Simulation summary

Calculations on the (110) facet of Pd3CuZn (space group Cmcm) (7.9 Å thin film) with DFT (r2SCAN) (remark: doubtful) yield a density of states within about 0.2 eV of the Fermi level of 0.397 states/eV per atom.

With rev-vdW-DF2, we obtain for NbMoS4 (space group Cm) a density of states within about 0.2 eV of the Fermi level of 0.552 states/eV per atom.

With DFT (r2SCAN), we obtain for the (110) facet of Sc3Si (space group Pnma) (8.2 Å thin film) a density of states within about 0.2 eV of the Fermi level of 1.191 states/eV per atom.

Calculations on a (100) thin film of In8Al (thickness ~10 Å, Ga replacing the outermost In atoms) with DFT (r2SCAN) yield a density of states within about 0.2 eV of the Fermi level of 0.422 states/eV per atom.